formula, case, functional, remark, "core-level Zr 3d5/2 binding energy (from the vacuum level of the adsorbate-free surface, calibrated to one measured line) [eV]"
bare monoclinic-phase ZrO2 (-111) substrate, "surface Zr atom (bonded to 6 O, and to Cl of the adsorbate; 0.8 Å below the adsorbate-free surface's top heavy atom; one of 3 alike) beside the adsorbed product of the step SiCl3* → SiCl2* + Cl* (earlier: Si2Cl6 dissociates at its bond to SiCl3; SiCl3 = trichlorosilyl), adsorption density 0.75 nm⁻²", PBEsol ΔSCF on r2SCAN+rVV10 geometries, "its lab check passed, but had no case like this; its calibration, in a metal, may not carry over; the product may have lower forms; less sure for a transition metal in a compound", 186.30